Computed values

When tetragonal iron vanadium oxide FeV2O4 in I4_1/a is calculated with r2SCAN+U, the 1D u_rms(Fe) at 298 K is 0.085 Å, the 1D u_rms(V) at 298 K is 0.066 Å and the 1D u_rms(O) at 298 K is 0.075 Å.

We ran DFT (r2SCAN) on NaCrSe2 in R-3m and found that its 1D u_rms(Na) at 298 K is 0.130 Å, its 1D u_rms(Cr) at 298 K is 0.081 Å and its 1D u_rms(Se) at 298 K is 0.087 Å.